Simulation summary

Calculations on Al4P3As (Cm) with DFT (PBE) yield a formation energy of -0.59 eV per atom.

Calculations on CuCr2O4 (copper chromite) (Fd-3m) with rSCAN (remark: doubtful: it includes the strain energy of another functional's geometry) yield a formation energy of -1.96 eV per atom. Experimentally, CuCr2O4 (tetragonal, I41/amd) has a formation enthalpy of -1293.3 kJ/mol (298 K).

With MACE-MPA-0 (machine-learned potential), we obtain for As1 Ga1 In1 P1 (R3m) a formation energy of -0.25 eV per atom.

With SCAN, we obtain for Co1 Ge2 Pt3 Si2 (Pm) (remark: doubtful: it includes the strain energy of another functional's geometry) a formation energy of -0.64 eV per atom.